* rutile TiO2 (P42/mnm), Cu on Ti's site, net spin 4 μB at charge +1 and 3 μB at charge 0: HISS (remark: the same atoms are lower as another defect; depends on the cell's size; the host also self-traps holes; such values missed their lab check) E_abs for hole photoemission to the valence band from q = +1 (vertical) 2.17 eV
* ordered Hf₀.₅Zr₀.₅O₂ (#7), C at the O position (C_O), on the O site with 2 Hf + 2 Zr neighbours at a mean 2.19 Å, and after electron capture on the O site with 2 Hf + 2 Zr neighbours at a mean 2.19 Å, net spin 0 μB at charge +4 and 1 μB at charge +3, metastable at charge +3: r²SCAN (remark: it has rearranged away from the named sites; such energies were too low in their lab check) Franck-Condon photoionization energy for electron release from charge +3 2.23 eV
* low quartz (silicon(IV) oxide), complex formed by a vacant Si site and a H interstitial (Va_Si–Hᵢ), net magnetization 0 μB (q = -1), 1 μB (q = -2): r²SCAN (remark: a lower electronic state was found; one charge is never the lowest (negative U); such energies were too low in their lab check) Franck-Condon photoionization energy for electron release from charge -2 5.32 eV, vertical transition energy for radiative hole capture, initial charge state -2 1.29 eV
* monoclinic HfO2 (P21/c), interstitial W, net spin 0 μB at charge 0 and 1 μB at charge -1: HSE06 (remark: the spin is unsure; a lower electronic state was found; such energies were too low in their lab check) Franck-Condon photoionization energy for electron release from charge -1 1.69 eV
* diamond cubic elemental silicon (#227), complex formed by In on a lattice site and Te on a lattice site (In_Si–Te_Si), net magnetization 0 μB (q = +1), 1 μB (q = 0): HSE06 (remark: depends on the cell's size; such energies were too low in their lab check) Franck-Condon photoionization energy for electron release from charge 0 0.11 eV, vertical transition energy for radiative hole capture, initial charge state 0 1.03 eV, E_abs for hole photoemission to the valence band from q = +1 (vertical) 1.09 eV
* sinoite (disilicon dinitride oxide), P at the Si position (P_Si), net magnetization 1 μB (q = 0), 0 μB (q = -1): r²SCAN (remark: one charge is never the lowest (negative U); it has rearranged away from the named sites; such energies were too low in their lab check) Franck-Condon photoionization energy for electron release from charge -1 4.66 eV, vertical transition energy for radiative hole capture, initial charge state -1 0.96 eV
* A-type lanthanum sesquioxide, Co at the La position (Co_La), net magnetization 6 μB (q = +2), 5 μB (q = +1): HSE06 (remark: the same atoms are lower as another defect; the spin is unsure; the host also self-traps holes; such energies were too low in their lab check) E_abs for hole photoemission to the valence band from q = +2 (vertical) 1.77 eV